Computed values

r2SCAN predicts that orthorhombic Zn<sub>3</sub>Pt<sub>2</sub>La<sub>3</sub> (space group Cmcm) has a modulus of rigidity of 16 GPa and a modulus of elasticity of 43 GPa. HSE06 predicts that hexagonal MoBa<sub>3</sub>N<sub>3</sub> (space group P6<sub>3</sub>/m) has a theoretical band gap of 0.00 eV. PBEsol predicts that cubic Ti<sub>8</sub>CN<sub>7</sub> (space group Fm-3m) has a V/N of 9.4 Å³ per atom. r²SCAN, against HSE06's band edges predicts that Cu on Al's site in alpha-Al2O3 (space group R-3c) has an E<sub>C</sub> − E<sub>D</sub> of 7.05 eV, an acceptor level position above E<sub>v</sub> of 3.21 eV, a deepest defect level measured from the nearest band edge of 3.21 eV, a photon energy ħω_max at the maximum of the defect emission band of 3.82 eV and a classical energy barrier to non-radiative capture at the defect of 3.43 eV. r2SCAN gives orthorhombic In<sub>5</sub>CuRh<sub>6</sub> (space group Cmmm) a magnetic moment per atom of 0.00 Bohr magnetons per atom. r2SCAN gives the (100) surface of YNi4Zn8 (space group I4/mmm) (no spin) a specific surface energy of 1.38 J m-2. r2SCAN gives C14 CdCu<sub>2</sub> an enthalpy of formation of 0.00 eV atom⁻¹. When CdCu2 (MgZn2 type (C14), P63/mmc) is measured, the formation enthalpy is -6.4 kJ/mol (298 K). PBEsol gives orthorhombic ordered Hf<sub>0.5</sub>Zr<sub>0.5</sub>Ge<sub>2</sub> (space group Amm2) a magnetic moment per atom of 0.00 Bohr magnetons per atom. r2SCAN predicts that niobium tin carbide MAX phase has a V/N of 15.9 Å³ per atom. r2SCAN gives triclinic Cu<sub>5</sub>Na<sub>2</sub>Si<sub>4</sub>O<sub>14</sub> (space group P-1) a bulk modulus B of 62 GPa. r2SCAN gives Nb36PtGa17C18 (space group P-6m2) a lowest zone-centre optical mode frequency of -27 cm⁻¹ and a maximum phonon frequency ω<sub>max</sub> at the Gamma point (no NAC) of 640 cm⁻¹. r²SCAN+rVV10 gives tetragonal AlZn<sub>2</sub>AgS<sub>4</sub> (space group I-42m) a theoretical band gap of 2.42 eV.